crystal  symmetry  system  theory  remark  result
cubic FeCoNi2  #216  -  optB88-vdW  doubtful: it includes the strain energy of another functional's geometry  formation energy 0.04 eV/atom
orthorhombic Cu4In3Sn  #25  +1.2% axial strain in the [001] direction  DFT-r2SCAN  -  lattice constant a 3.497 Å; lattice constant b 4.084 Å; lattice constant c 9.926 Å; density 8.403 g/cm³; mean distance to the nearest neighbour 2.638 Å; shortest distance from Sn to its first shell of neighbours 2.752 Å
orthorhombic V9TlGe2  #47  -  DFT-PBE  -  magnetic moment 0.00 μB/atom
orthorhombic Fe2MnNiB2  #42  -  PET-OMat-S (machine-learned potential)  -  bulk modulus 224 GPa